Calculated properties

According to DFT-r2SCAN, the (100) surface of Ta3S5 in P1 (ending in S over TaS, S, S, Ta and TaS) has a vacuum work function of 4.85 eV.

According to DFT-HSE06, C on O's site next to Cl on O's site in β-Ga2O3 in C2/m has a M_tot (q = +1) of 0 μB and a M_tot (q = -1) of 0 μB.

According to DFT-HSE06, a hydrogen interstitial defect adjacent to a chlorine atom occupying an oxygen lattice site (H_{i}–Cl_{O}) in α-Al2O3 in R-3c has a charge-state transition level (+2/0) referenced to the VBM of 5.21 eV and a charge-state transition level (+2/0) under the CBM of 2.90 eV.

According to r2SCAN with HSE06 band edges, a fluorine atom occupying an oxygen lattice site (F_{O}) in alpha-ZrW2O8 (Wyckoff position 4a at (0.48, 0.48, 0.48), chemical potentials most favourable to the defect) has an E_f(q = +1, E_F = E_VBM) of -2.96 eV and an E_f(q = 0, E_F = E_VBM) of 1.10 eV.

At the r2SCAN+U+rVV10 level, the Tl2MnF5·H2O(010) surface in Cmcm (top layer O, then 2 H, 2 F, 2 Tl and Mn2F6) shows a surface energy γ of 0.40 J/m2.

According to DFT-r2SCAN, the (0001) surface of CaZrRuO6 (calcium zirconium ruthenium oxide) in P-31c (top layer Ca, then 3 O) has a vacuum work function of 5.58 eV.

According to DFT-HSE06, the (110) surface of Ag2InGaTe4 (silver indium gallium telluride) in I-4 (top layer Te, then AgIn, from the bulk band edges) has an ionization potential (IP) of 5.43 eV.

According to DFT-r2SCAN, the intermetallic Au3In2(10-10) surface in P-3m1 (top layer half a layer of Au, then AuIn) has a directionally averaged tensile surface stress of 1.1 N/m.